We ran r2SCAN+rVV10 on the band of the torsion of OH bonded to Ga (one mode per cell) at the reacting site before the step O-ZrCl3* + H2O → O-ZrCl2(OH)* + HCl (earlier: ZrCl4 binds at O-H and loses Cl as HCl) on a-InGaZnO4 with 6.9 surface OH sites per nm² (1.2 nm² surface cell) (remark: not checked against measurements; one small patch, and a learned potential made the glass; other bonds also changed, which the equation doesn't show) and found that its IR band intensity per simulation cell (electric field along the surface normal) is 15 km/mol.

We ran transition-state theory on rev-vdW-DF2//r2SCAN+rVV10 on the etch step *Ni + *F → NiF(g) (the Ni is an adatom, and takes F from the terrace) on Ni(111) with 1.2 F per nm² on its terrace (0.83 nm² cell) (remark: not checked against measurements; a higher saddle may lie on the way; the products lie above the transition state) and found that its log10 of the rate coefficient for barrier crossing in s⁻¹ at 25 °C is 8.5, its log10 of the rate coefficient for barrier crossing in s⁻¹ at 250 °C is 10.4 and its log10 of the rate coefficient for barrier crossing in s⁻¹ at 600 °C is 11.4.

We ran binary-encounter-Bethe (BEB) theory on G0W0 levels//ωB97X-D3(BJ) on gaseous AlMe2(tBu) (name: (tert-butyl)dimethylaluminium) (remark: not checked against measurements) and found that its Maxwell-averaged electron ionisation rate coefficient ⟨σv⟩ at Te = 2 eV is 5.8e-16 m³/s, its Maxwell-averaged electron ionisation rate coefficient ⟨σv⟩ at Te = 3 eV is 4.7e-15 m³/s, its Maxwell-averaged electron ionisation rate coefficient ⟨σv⟩ at Te = 5 eV is 3.1e-14 m³/s and its Maxwell-averaged electron ionisation rate coefficient ⟨σv⟩ at Te = 10 eV is 1.6e-13 m³/s.

We ran r2SCAN on r2SCAN+rVV10 geometries on an N atom (in C6H18N3Ti; bonded to 2 C and Ti) of reacted TiCp(NMe2)3 (split into C6H18N3Ti (on Si and Ti) and C5H5 (on Ti)) on clean (001)-oriented C54 TiSi2 surface (at a coverage of 0.64/nm²) (remark: the thin slab distorts; the surface is metastable, as it has a lower form; other products may be lower; a charge-transfer final state, so the main line may lie higher) and found that its Q_Bader of N (final state, incl. core-hole charge) is -1.18 e and its extra electrons in the adsorbate's Bader volumes with the core hole relative to the ground state (overestimate of charge transfer) is 0.79.

When a Co interstitial defect (Co(i)) in ZB gallium(III) arsenide (charge +1, spin 1, about Td symmetry, nucleus: Ga with 4 As at 2.45 to 2.46 Å, 8.39 Å from the atom with the most spin, mean of 24 alike) is calculated with HSE (remark: the isotropic part lacks core polarization), the isotropic hyperfine parameter a(⁶⁹Ga) is 1.05 MHz and the dipolar hyperfine coupling T(⁶⁹Ga) (A∥ = A_iso + 2T) is 0.07 MHz.

When vanadium at the Ti position in anatase titania (overall spin moment 1 μB when the defect charge is +2, 0 μB when it is +1) is calculated with HSE (remark: the same atoms are lower as another defect; such values missed their lab check), the effective mode energy in charge state +2, one-dimensional +2/+1 configuration coordinate is 38 meV, the energy released on relaxing charge state +1 from the equilibrium geometry of charge state +2 to its own is 1.45 eV, the Huang–Rhys factor S for relaxation in charge state +1 from the geometry of charge state +2 is 29, the effective mode energy in charge state +1, one-dimensional +2/+1 configuration coordinate is 45 meV and the emission bandwidth at 0 K for electron capture by a center of charge +2 is 0.63 eV.

When m-Hf0.5Zr0.5O2 (space group P21/c) with substitutional La at 6.25% and Gd at 6.25% of cation sites plus charge-compensating vacancies at 3.12% of O sites (fully relaxed, single Hf14Zr14La2Gd2O62 SQS) is calculated with HSE06 on r2SCAN+rVV10 geometries (remark: not checked against measurements), the total energy difference with respect to the polar Pca2_1 polymorph is -23.6 meV per formula unit.

When the etch step (*N)Si(OH)3 + H2O(g) → *NH + Si(OH)4(g) (H2O breaking the last Si-N back bond, with a neighbouring group of the surface as the proton's relay; once the site has reacted with 2 H2O) on amorphous Si3N4 with 4.3 NH2 and 4.3 NH per nm² (at the Si that starts bonded to O at 1.62, O at 1.64, O at 1.64 and N at 1.75 Å, whose 1.75 Å bond breaks, 1.16 nm² cell) is calculated with transition-state theory on RPBE//r2SCAN+rVV10 (remark: r2SCAN+rVV10 missed its lab check on barriers; its edge-sharing tetrahedra may be unusually reactive; one patch of a glass that a learned potential made; one site of one small amorphous model; the surface is metastable, as it has a lower form; this method's largest rise lies between other states), the log10 of the elementary-step rate per free surface site in s⁻¹ from the gas at p = 1 Torr and T = 25 °C is -11.9, the log10 of the elementary-step rate per free surface site in s⁻¹ from the gas at p = 1 Torr and T = 250 °C is -5.4, the log10 of the elementary-step rate per free surface site in s⁻¹ from the gas at p = 1 Torr and T = 600 °C is -1.8 and the log₁₀ of the surface reaction rate constant k (s⁻¹) from the adsorbed state at 25 °C is -4.0.

When a Ga atom (bonded to 4 O; 3.74 Å from the defect) at an O vacancy (charge 0; the missing O was bonded to 2 Ga and 1 Zn; nearest metals Ga at 1.5 Å, Ga at 1.6 Å, Zn at 2.2 Å, Zn at 3.6 Å and Zn at 3.6 Å) in amorphous In-Ga-Zn oxide (In:Ga:Zn = 1:4:1) is calculated with HSE06 on r2SCAN geometries (remark: such values missed their lab check; a learned potential made the glass), the ⁷¹Ga C_Q is 22.2 MHz.

When the reaction of Ta(CH3O)3(OH)2 with H2O to form Ta(CH3O)2(OH)3 and CH3OH in the gas phase is calculated with PW6B95-D3(BJ)//ωB97X-D3(BJ) (remark: the same calculation in ωB97M-V missed its lab check on transition metals' reaction enthalpies), the ΔHr(T = 298 K) is 9.0 kJ mol⁻¹.

We ran PBEsol on HSE06 geometries on N at the O position next to a Cu interstitial defect (N(O)–Cu(i)) in corundum (aluminum oxide) (charge +3, spin 3/2, about C1 symmetry, nucleus: N with 1 Cu at 1.93 Å and 4 Al at 1.96 to 2.27 Å, part of the defect and with the most spin) and found that its ¹⁴N Fermi contact hyperfine constant is 7.98 MHz, its dipolar hyperfine coupling T of ¹⁴N (A∥ = A_iso + 2T) is -8.02 MHz and its Voronoi spin population of the atom is 0.931 electrons.

We ran RPBE//rev-vdW-DF2 on chd* → cyclo[CH2CHCHCHCHCH]* + H* on the (111) facet of Rh precovered with 6.0 Cl per square nanometre (1.01 nm² cell, chd: 1,3-cyclohexadiene) (remark: the layer rearranges into a higher form than its reference, and a lower one may exist; any barrier to entering the layer is left out) and found that its ETS − E(gas-phase reactant) is 1.31 eV.

We ran HSE on Ga at the Zr position next to a missing O atom (Ga(Zr)–v(O)) in m-zirconium dioxide (charge -2, spin 1/2, on the O site with 3 Zr at a mean 2.09 Å, about C1 symmetry, nucleus: Zr with 7 O at 2.05 to 2.28 Å, 3.38 Å from the atom with the most spin) (remark: not checked against measurements) and found that its quadrupolar coupling constant of ⁹¹Zr is -24.2 MHz and its asymmetry parameter η is 0.15.

When S on C's site next to interstitial H in 4H-SiC (P63mc) (on the quasi-cubic site of C, net spin 0 μB at charge +3 and 1 μB at charge +2) is calculated with DD-r2SCAN (remark: it has rearranged away from the named sites; one charge is never the lowest (negative U); the pair isn't bound at some charges), the configuration-coordinate difference ΔQ between the q = +3 and q = +2 equilibrium geometries is 1.72 amu^½ Å and the maximum atomic displacement between charge states +3 and +2 is 1.04 Å.

We ran r²SCAN on Ru at the fcc Cu Σ27 (115) symmetric tilt boundary about [1-10] (substituted for Cu, areal solute concentration 1.0 atoms/nm²) (remark: may depend on the cell's size) and found that its minimum Ru-Cu distance is 2.55 Å, its net Bader charge of the Ru solute atom is -0.21 e and its normal expansion relative to the clean grain boundary is 0.00 Å.

When a neutral In atom on Si's site in H-terminated Si(001)-(2×1) slab with both in-plane lattice constants changed by −3.0% (cell area 2.22 nm²) is calculated with r2SCAN+rVV10 (remark: its k-points omit Γ, so the gap may be too wide), the computed Eg,slab (surface states included), In in the outermost atomic layer is 0.30 eV and the computed thin-slab gap with surface states, In in the second layer from the top is 0.15 eV.

When Al(CH3)2Cl adsorbed on the Al/Cu-terminated (101) surface of θ-CuAl2 is calculated with r2SCAN+rVV10//rev-vdW-DF2 (remark: the same calculation in rev-vdW-DF2 missed its lab check), the binding energy to the surface (negative if bound) is -1.48 eV and the formation energy referenced to solid Al and gas-phase CH4, HCl and H2 is -1.26 eV.

When Cu at the Zn position next to Sn at the Zn position (Cu(Zn)–Sn(Zn)) in wurtzite zinc(II) oxide (lowest-energy structure taken separately for each charge) is calculated with HSE (remark: a doubtful electronic state; not checked against measurements), the ΔE^f (q = +2, EF = Ev, hydrostatic, ΔV/V0 = -1.5%) is 162 meV, the ΔE^f (q = +2, EF = Ev, hydrostatic, ΔV/V0 = +1.5%) is -161 meV, the formation energy at -2% (001) biaxial strain relative to the unstrained crystal, charge state +2, Fermi level at the valence band maximum is 275 meV, the formation energy at +2% (001) biaxial strain relative to the unstrained crystal, charge state +2, Fermi level at the valence band maximum is -391 meV, the formation enthalpy change of the defect in charge state +2 with uniaxial loading along [100] to -1% strain, preferred orientation, Fermi energy at the valence-band edge is 61 meV and the formation enthalpy change of the defect in charge state +2 with uniaxial loading along [100] to +1% strain, preferred orientation, Fermi energy at the valence-band edge is -18 meV.

When P42/nmc tetragonal ZrO2 containing 3.12% lanthanum and 3.12% vanadium on the metal sites (fully relaxed, single Zr30LaVO64 SQS) is calculated with DFT-LDA (remark: the same calculation in r2SCAN+rVV10 missed its lab check), the ⟨ε^S⟩, static relative permittivity is 35.6, the lowest principal static dielectric constant at constant strain is 25.7, the middle eigenvalue of the static dielectric tensor at fixed strain is 36.6 and the highest principal component of the static clamped-strain permittivity is 44.5.

When an Si2N• center near the Si3N4/Si(001) interface (1.6 Å into the amorphous Si3N4 from interface 1, total charge -1, reaction: N-H + H in a bond of the channel → bare N + H2) is calculated with HISS (remark: one path at one site in one model; the bonds that change differ from those named; not checked against measurements), the forward energy barrier is 2.50 eV, the reverse activation energy is 0.66 eV and the energy change of the reaction (products minus reactants) is 1.84 eV.

We ran HSE06+D3(BJ) on the O interstitial near the amorphous HfO2/monolayer MoS2 interface (5.5 Å from interface 1 in a-HfO2, coordinated by 1 Hf and 1 O in the +1 charge state and by 3 Hf in the -2 charge state) (remark: one site in one model; a metastable level; includes a wider rearrangement of the stack; the defect moves or rebonds away from this site; its depth differs with its charge; this method missed its lab check) and found that its configuration-coordinate difference ΔQ between the -1 and -2 charge states is 5.5 amu^½ Å.

When an antiparallel bilayer of CdI2-type ZnCl2 sliding from AbC AcB to AbC BaC stacking (sites lettered from the bottom, anions in capitals) is calculated with r2SCAN+rVV10 (remark: this method missed its lab check; rough, as the fitted sliding curve is poor), the shear domain-wall width w from the Frenkel-Kontorova (FK) model is 3.25 nm.

We ran r²SCAN on argon trapped by the silicon vacancy in trimolybdenum silicide (No. 223) (Ar coordination: 12 Mo, includes vacancy creation, reference states: gaseous Ar, pure element for removed Si) (remark: not checked against measurements) and found that its heat of solution without zero-point correction is 10.83 eV and its ZPE-corrected solution energy is 10.85 eV.

We ran r2SCAN with semicore states on an O atom (bonded to 4 In at 2.09 to 2.27 Å) (the lower in coupling of 2 such) in amorphous In2O3 (a-In2O3) (quenched structure 7, no defects) (remark: such values missed their lab check; a learned potential made the glass) and found that its ¹⁷O quadrupole coupling constant (C_Q) is -1.88 MHz.

We ran RPBE//rev-vdW-DF2 on the reaction Co(CO)3(NO)* → Co(CO)3* + NO* on Co/Si-terminated CoSi(100) precovered with 3.4 CO per nm² (supercell area of 1.17 nm²) (remark: an adsorbed state may be short-lived; it may split as it lands; the barrier may be too high, as the path starts above the reactants' lowest state) and found that its activation energy (Ea) relative to the adsorbed reactant state is 0.48 eV.

We ran G0W0@ωB97X-D3(BJ)//ωB97X-D3(BJ) on gaseous Cu(OtBu) (name: (tert-butoxo)copper) (remark: not checked against measurements) and found that its binding energy of occupied level 1 counted down from the HOMO, degenerate levels counted once is 8.4 eV, its binding energy of occupied level 2 counted down from the HOMO, degenerate levels counted once is 8.6 eV, its binding energy of occupied level 3 counted down from the HOMO, degenerate levels counted once is 10.0 eV, its binding energy of occupied level 4 counted down from the HOMO, degenerate levels counted once is 10.6 eV, its binding energy of occupied level 5 counted down from the HOMO, degenerate levels counted once is 10.7 eV and its binding energy of occupied level 6 counted down from the HOMO, degenerate levels counted once is 11.9 eV.

We ran r²SCAN on an O atom (bonded to 4 In; 3.71 Å from the defect) at interstitial H (charge -1; as H on metal; nearest metals In at 1.8 Å, In at 3.1 Å, In at 3.4 Å, In at 3.5 Å and In at 3.5 Å) in amorphous In-Ga-Zn oxide (In:Ga:Zn = 4:1:1) (remark: not checked against measurements; a learned potential made the glass; usually not the lowest form at this charge; without the cell's charged background, about 0.2 eV higher per unit of positive charge; with the core hole its sign may differ) and found that its initial-state contribution to the O 1s binding energy shift from the average over O atoms in the defect-free film is 0.07 eV and its initial-state ΔBE(O 1s) vs. the same atom without the defect is 0.01 eV.

When a C atom (bonded to 2 H, C and S) of intact adsorbed BuSH on fluorinated monoclinic HfO2(-111) with a surface F density of 18.3 × 10¹⁴ cm⁻² (at a coverage of 0.76/nm²) is calculated with HSE06 ΔSCF on r2SCAN+rVV10 geometries (remark: its lab check passed, but had no case like this; the surface is metastable, as it has a lower form; a bond of the surface opens), the C 1s binding energy (referenced to the vacuum level of the adsorbate-free surface, calibrated to one measured line) is 291.32 eV.

We ran GGA-PBEsol on a 5-atom Sn cluster on monolayer 1T-HfS2 (unreacted with the surface) (remark: the same calculation in r2SCAN+rVV10 missed its lab check) and found that its energy of the heaped or upright form relative to the flat-lying form is 0.24 eV.

When an O atom (bonded to 2 In and 1 Ga at 1.85 to 2.26 Å) in indium gallium oxide (amorphous, 1 In per 1 Ga) (quenched structure 8, no defects) is calculated with LAK on r2SCAN geometries (remark: such values missed their lab check; a learned potential made the glass; the sign means little, as η is near 1), the ¹⁷O quadrupole coupling constant (C_Q) is 2.78 MHz.

We ran rev-vdW-DF2 on CH3N(CH3)CH2CH2NCH2* dissociation into CH3N(CH3)CH2CH2N* and CH2* on the Co/Si-terminated CoSi2(110) surface and found that its r(C···N) of the scissile bond in the transition structure is 2.07 Å, its TS imaginary mode frequency with a frozen slab (absolute value) is 329 1/cm, its q_ads(TS), net Bader charge is -1.46 e and its ZPE correction to the forward barrier is -0.09 eV.

When the isolated Ir adatom on Au(111) at an A step (square microfacet) is calculated with transition-state theory on PBEsol with r2SCAN+rVV10's prefactor (remark: the same calculation in r2SCAN+rVV10 missed its lab check on barriers; the adatom is metastable, as it's lower once it enters or rearranges the surface; the prefactor is assumed, and may be tenfold off; only a scale, as the barrier is under 3 kT), the interlayer mass-transport rate per path, exchange mechanism, downward, at 25 °C is 2.9e+12 s⁻¹, the interlayer mass-transport rate per path, exchange mechanism, downward, at 100 °C is 2.9e+12 s⁻¹, the interlayer mass-transport rate per path, exchange mechanism, downward, at 250 °C is 3e+12 s⁻¹ and the interlayer mass-transport rate per path, exchange mechanism, downward, at 400 °C is 3e+12 s⁻¹.